DFT results

## LiVP4O12·6H2O in #15
HSE06 results
computed minimum direct band gap: 4.21 eV